With DFT (r2SCAN), we obtain for SrEuNb2O6 (Fm-3m) a formation enthalpy of -3.07 eV atom⁻¹.